Calculated properties

Compound  Case  Functional  Remark  BDE(0 K) [eV]
gas-phase dissociation ZrCp(NMe2) → Zr(NMe2) + Cp  -  r2SCAN-D4//ωB97X-D3(BJ)  not checked against measurements; a ground state's spin is unsure  4.48
gas-phase dissociation HfCl4(thf) → HfCl4 + THF  thf: tetrahydrofuran  r2SCAN-D4//ωB97X-D3(BJ)  not checked against measurements  0.92
reaction Zn(OAc)(g) → Zn(g) + OAc(g)  -  B2GP-PLYP-D3(BJ)//ωB97X-D3(BJ)  not checked against measurements  2.05
the gas-phase dissociation Hf(iPr)(OMe)3 → Hf(OMe)3 + iPr  -  r2SCAN-D4//ωB97X-D3(BJ)  not checked against measurements  2.68
gas-phase dissociation Hf(OtBu)2 → Hf(OtBu) + OtBu  -  ωB97M-V//ωB97X-D3(BJ)  not checked against measurements  5.29
gas-phase dissociation SnH3(NEt2) → SnH3 + NEt2  -  B2GP-PLYP-D3(BJ)//ωB97X-D3(BJ)  not checked against measurements  2.58
vapor-phase elimination of atomic F from SnF₂Cl₂ to give SnFCl₂  -  CCSD(T)//ωB97X-D3(BJ)  not checked against measurements  4.71
vapor-phase elimination of atomic Cl from SiH₂Cl to give SiH₂  -  ωB97M-V//ωB97X-D3(BJ)  not checked against measurements  3.60